{"formula": "Mg-Hg compound Mg₃Hg", "sg": "Pm3̄m", "xc": "PBEsol", "elastic constant C44 [GPa]": 26.01, "polycrystalline Poisson's ratio ν (Hill average)": 0.321, "longitudinal acoustic velocity (polycrystalline average) [km/s]": 3.625, "shear sound speed (polycrystalline) [km/s]": 1.861, "Debye temperature from elastic constants [K]": 226.1}
{"formula": "Ir-Co-Al compound Ir₂CoAl", "sg": "P3m1", "xc": "PET-OMat-S (machine-learned potential)", "elastic constant C44 [GPa]": 104.4, "polycrystalline Poisson's ratio ν (Hill average)": 0.259, "longitudinal acoustic velocity (polycrystalline average) [km/s]": 5.228, "shear sound speed (polycrystalline) [km/s]": 2.980, "Debye temperature from elastic constants [K]": 413.8}
{"formula": "GeBi₂Sb₂Te₇", "sg": "P3̄m1", "xc": "LDA", "elastic constant C44 [GPa]": 40.69}
{"formula": "In₂PAs", "sg": "P3m1", "xc": "PBEsol", "elastic constant C44 [GPa]": 23.01, "polycrystalline Poisson's ratio ν (Hill average)": 0.295, "Vickers hardness predicted by an empirical model [GPa]": 4.261, "longitudinal acoustic velocity (polycrystalline average) [km/s]": 4.319, "shear sound speed (polycrystalline) [km/s]": 2.329, "Debye temperature from elastic constants [K]": 258.7}
{"formula": "Sc2MgSnO6", "sg": "P-6m2", "xc": "MACE-MPA-0+D3(BJ) (machine-learned potential)", "elastic constant C44 [GPa]": 67.12}
{"formula": "AgCuRu", "sg": "P3m1", "xc": "PET-OMat-S (machine-learned potential)", "elastic constant C44 [GPa]": 44.82, "polycrystalline Poisson's ratio ν (Hill average)": 0.336, "longitudinal acoustic velocity (polycrystalline average) [km/s]": 4.818, "shear sound speed (polycrystalline) [km/s]": 2.397, "Debye temperature from elastic constants [K]": 328.6}
{"formula": "Ba₂TaTiO₆ (barium tantalum titanium oxide)", "sg": "P4/mmm", "xc": "MACE-MPA-0 (machine-learned potential)", "elastic constant C44 [GPa]": 88.72, "polycrystalline Poisson's ratio ν (Hill average)": 0.251, "longitudinal acoustic velocity (polycrystalline average) [km/s]": 6.017, "shear sound speed (polycrystalline) [km/s]": 3.468, "Debye temperature from elastic constants [K]": 477.7}
{"formula": "Cd₄Mg₂Se₃Te₃", "sg": "P3m1", "xc": "MACE-MPA-0+D3(BJ) (machine-learned potential)", "elastic constant C44 [GPa]": 10.52}
{"formula": "CGe₂Si₇", "sg": "R3m", "xc": "PET-OMat-S (machine-learned potential)", "elastic constant C44 [GPa]": 52.86}
{"formula": "Ga₃As₂Sb", "sg": "P3m1", "xc": "PBEsol", "elastic constant C44 [GPa]": 33.08, "polycrystalline Poisson's ratio ν (Hill average)": 0.257, "Vickers hardness predicted by an empirical model [GPa]": 5.367, "longitudinal acoustic velocity (polycrystalline average) [km/s]": 4.488, "shear sound speed (polycrystalline) [km/s]": 2.567, "Debye temperature from elastic constants [K]": 291.7}
{"formula": "La2BiF2Cl", "sg": "P4mm", "xc": "PET-MAD-S 1.6 (machine-learned potential)", "remark": "doubtful: the cell is unstable against strain in DFT", "elastic constant C44 [GPa]": 7.46}
{"formula": "Cd", "sg": "I4/mmm", "xc": "PBEsol", "elastic constant C44 [GPa]": 30.10}
{"formula": "ZrSnSe₄ (zirconium tin selenide)", "sg": "P3̄m1", "xc": "vdW-DF-C09", "elastic constant C44 [GPa]": 13.87}
{"formula": "Fe2Pt3Ni3", "sg": "P4mm", "xc": "MACE-MPA-0 (machine-learned potential)", "elastic constant C44 [GPa]": 124.2}
{"formula": "ilmenite-type SnMgO₃", "xc": "rigid-ion Morse (force field)", "elastic constant C44 [GPa]": 53.97, "polycrystalline Poisson's ratio ν (Hill average)": 0.301, "longitudinal acoustic velocity (polycrystalline average) [km/s]": 6.608, "shear sound speed (polycrystalline) [km/s]": 3.527, "Debye temperature from elastic constants [K]": 520.4}
{"formula": "Co-Cu-Al compound Co₂CuAl", "sg": "P3m1", "xc": "EAM (force field)", "elastic constant C44 [GPa]": 33.64, "polycrystalline Poisson's ratio ν (Hill average)": 0.320, "longitudinal acoustic velocity (polycrystalline average) [km/s]": 4.444, "shear sound speed (polycrystalline) [km/s]": 2.284, "Debye temperature from elastic constants [K]": 329.5}
{"formula": "LaTiAl₂O₆ (lanthanum titanium aluminum oxide)", "sg": "P4/mmm", "xc": "MACE-MPA-0 (machine-learned potential)", "elastic constant C44 [GPa]": 96.38}
{"formula": "BaSr2Hf3O9", "sg": "P-3m1", "xc": "MACE-MPA-0 (machine-learned potential)", "elastic constant C44 [GPa]": 105.5, "polycrystalline Poisson's ratio ν (Hill average)": 0.251, "longitudinal acoustic velocity (polycrystalline average) [km/s]": 6.183, "shear sound speed (polycrystalline) [km/s]": 3.566, "Debye temperature from elastic constants [K]": 484.2}
{"formula": "Ag-Cu-Ni-Sn compound AgCu₃Ni₂Sn₂", "sg": "R3m", "xc": "PET-OMat-S (machine-learned potential)", "elastic constant C44 [GPa]": 17.38, "polycrystalline Poisson's ratio ν (Hill average)": 0.427, "longitudinal acoustic velocity (polycrystalline average) [km/s]": 3.952, "shear sound speed (polycrystalline) [km/s]": 1.407, "Debye temperature from elastic constants [K]": 194.4}
{"formula": "MgRuO₃ (magnesium ruthenium oxide)", "sg": "R3̄", "xc": "SevenNet-l3i5 (machine-learned potential)", "elastic constant C44 [GPa]": 63.68, "polycrystalline Poisson's ratio ν (Hill average)": 0.364, "longitudinal acoustic velocity (polycrystalline average) [km/s]": 6.351, "shear sound speed (polycrystalline) [km/s]": 2.933, "Debye temperature from elastic constants [K]": 444.8}
{"formula": "Al₂NP", "sg": "R3m", "xc": "PBEsol", "elastic constant C44 [GPa]": 45.55}
{"formula": "Sn₂Ge₃Si₃", "sg": "P3m1", "xc": "PET-OMAD-S (machine-learned potential)", "elastic constant C44 [GPa]": 27.51, "polycrystalline Poisson's ratio ν (Hill average)": 0.280, "Vickers hardness predicted by an empirical model [GPa]": 4.827, "longitudinal acoustic velocity (polycrystalline average) [km/s]": 4.778, "shear sound speed (polycrystalline) [km/s]": 2.640, "Debye temperature from elastic constants [K]": 301.9}
{"formula": "La-Y-Rh-Al compound LaYRh₆Al₄", "sg": "P6/mmm", "xc": "PET-OMat-S (machine-learned potential)", "elastic constant C44 [GPa]": 67.58, "polycrystalline Poisson's ratio ν (Hill average)": 0.279, "longitudinal acoustic velocity (polycrystalline average) [km/s]": 5.509, "shear sound speed (polycrystalline) [km/s]": 3.049, "Debye temperature from elastic constants [K]": 390.4}
{"formula": "KI", "sg": "Pm-3m", "experiment": "KI (Fm-3m): Poisson's ratio = 0.282 (298 K, adiabatic, Hill average of single-crystal elastic constants, ultrasonic)", "xc": "r2SCAN", "elastic constant C44 [GPa]": 3.87, "polycrystalline Poisson's ratio ν (Hill average)": 0.291}